Within DFT-r2SCAN, vacant O site in a stack of non-crystalline Al2O3 between Mo(110) contacts (interface 2, a-Al2O3 side, 7.3 Å from the electrode's surface plane, site bonded to 3 Al, 8.9×10¹³ /cm²) (remark: one site in one model) is found to have a defect charge state in electronic equilibrium with the electrode of 0.00 e, a ΔN_Bader of the electrode due to the defect (positive for electrons gained) of -0.01 and a shortest Al-Al distance across the vacancy of 2.62 Å.
Within RPBE//r2SCAN+rVV10, the etch step (*O)2SiF2 + CF2(g) → (*O)SiF2-CF2-*O (CF2 inserting into the Si-O back bond) on F-terminated α-quartz SiO2(0001) (9.7 F/nm²) (simulation box with 1.44 nm² in-plane area) (remark: not checked against measurements) is found to have an adsorption energy E_ads before reaction (negative = exothermic) of 0.11 eV and a product energy relative to the separated reactants of 0.07 eV.
The initial uptake of tetrakis(dimethylamido)hafnium after the inhibitor bis(dimethylamino)dimethylsilane (100 Pa; a layer with a one-molecule gap in each cell wherever it stays) on bare Mo(110) as against amorphous HfO2 with 6.7 × 10¹⁴ OH/cm² (precursor supplied at 10 Pa) was studied in transition-state theory on rev-vdW-DF2//r2SCAN+rVV10 (no better than guessing on published processes) (remark: this method missed its lab check on sticking probabilities; first steps on ideal surfaces, not a film's selectivity; one patch of a glass that a learned potential made; this approach missed its lab check on selectivity; uptake on HfO2 may be too high; uptake on Mo(110) may be too high), where its log10 of the ratio of the uptake rate on Mo(110) to that on HfO2 at 150 °C equals -3.4, its log10 of the ratio of the uptake rate on Mo(110) to that on HfO2 at 250 °C equals -4.7 and its log10 of the ratio of the uptake rate on Mo(110) to that on HfO2 at 350 °C equals -5.3.
AlN (wurtzite), Be content 12.5% and Sn content 12.5% of cation sites (relaxed lattice parameters and positions (zero stress), one Al36Be6Sn6N48 SQS, no configurational averaging) was studied in r2SCAN+rVV10, where its effective CN of N equals 3.9 and its average length of bonds to N equals 1.897 Å.
antipolar orthorhombic (Pbca) ZrO2 with Ce on 12.5% of the cation sites, with the dopants filling adjacent cation planes in turn, normal to the polar phase's b axis (stress-free, Zr28Ce4O64 cell) was studied in HSE06 on r2SCAN+rVV10 geometries (remark: not checked against measurements), where its energy relative to the polar o-phase (Pca2_1) equals 0.9 meV per formula unit.
Within DFT-r2SCAN, Ga/F co-substituted polar orthorhombic ZrO2, Ga at 12.5% of the cation sublattice and F at 6.25% of the anion sublattice (unstressed, one Zr28Ga4O60F4 special quasi-random structure, single-domain, long axis labelled 1, positive 3 along the polarization relative to the fluorite parent phase) (remark: not checked against measurements) is found to have a stiffness tensor element c44 of 73 GPa, a stiffness tensor element c55 of 37 GPa and a stiffness tensor element c66 of 79 GPa.
the reaction Ru(acac)2(CO)2* → Ru(CH3C(O)CHC(CH2)O)(acac)(CO)2* + H* on Ru(0001) precovered with 15.7 Si per nm² (1.59 nm² cell, acac: acetylacetonate) was studied in harmonic transition-state theory on RPBE//rev-vdW-DF2 (remark: the search may have missed a lower arrangement of the layer; the barrier may be too low, as DFT didn't follow the whole path), where its log10 of the reaction probability per incident gas molecule at 300 °C equals -21.0.
an isolated neutral He–Cl atom pair (lowest-lying state found, measured from the free-atom dissociation limit) was studied in scalar-relativistic ωB97M-V (remark: not checked against measurements), where its E_int at R = 1.2 Å equals 6.071 eV, its E_int at R = 1.3 Å equals 4.318 eV, its E_int at R = 1.4 Å equals 3.058 eV, its E_int at R = 1.5 Å equals 2.155 eV, its E_int at R = 1.6 Å equals 1.511 eV and its E_int at R = 1.8 Å equals 0.726 eV.
the aqueous cleavage of the Si-O bond of Si(CH2Cl)(OH)2-OSiH3 (a cluster model of a low-k film or a silane's monolayer) by acid hydrolysis with H3O⁺ (3 further explicit waters, etchant at 1 mol/L, associative path) was studied in LC-ωPBE-D3(BJ)/SMD//B3LYP-D4 (remark: this method missed its lab check; probably too high, as the hydronium must stay beside the bond), where its overall free-energy barrier ΔG‡ (25 °C, largest climb from the reactants or any earlier minimum) equals 93.6 kJ/mol and its log₁₀(k_TST/s⁻¹) per bond (25 °C, [etchant] = 1 M) equals -3.6.
Within RPA@PBEsol//r2SCAN+rVV10, the reaction OH(surface) + HCl(g) → Cl(surface) + H2O(g) on bixbyite Y2O3(111) with 3.1 bridging OH nm⁻², after Cl substitution of 2.1 OH nm⁻² (periodic surface cell, 1.94 nm² in area) (remark: not checked against measurements) is found to have an average ΔE of reaction over the coverage range from zero to the present coverage of -0.89 eV.
Within ωB97M-V//ωB97X-D3(BJ), the splitting of LaCl3(AsH3)⁺ in vacuum into neutral LaCl3 and the AsH3 cation (remark: not checked against measurements) is found to have a fragmentation energy at 0 K of 1.07 eV.
Within DFT-r2SCAN, an O atom (bonded to 3 In and 1 Ga; 3.11 Å from the defect) at an O vacancy holding two H (charge 0; as two H on metals; the missing O was bonded to 4 In; nearest metals In at 2.1 Å, In at 2.2 Å, In at 2.6 Å, In at 2.6 Å and In at 3.5 Å) in amorphous ternary oxide containing indium and gallium in a mole ratio of 2 to 1 (remark: not checked against measurements; a learned potential made the glass; with the core hole its sign may differ) is found to have an initial-state contribution to the O 1s binding energy shift from the average over O atoms in the defect-free film of -0.01 eV and an initial-state O 1s core-level binding energy shift relative to the same atom in the defect-free structure of -0.01 eV.